DFT results

1. monoclinic CuIn2Sb2 (001) (#14), 11.2 Å thick film: r2SCAN meta-GGA electron work function 3.95 eV
2. tetragonal Hf2Au3 (100) (#129), 7.0 Å thick film: HSE06 hybrid DFT electron work function 3.94 eV
3. Heusler ZrNi2Sn: HSE06 hybrid DFT (remark: doubtful: it includes the strain energy of another functional's geometry) heat of formation -0.61 eV/atom
4. tetragonal Sc5Al3N8 (#99), neutral missing Sc atom (v_{Sc}) (site 3 of 4), periodic cell with 32 atoms: HSE06 hybrid DFT (remark: doubtful) total spin magnetic moment of the cell 0.500 Bohr magnetons, largest local magnetic moment (spin contribution) 0.633 Bohr magnetons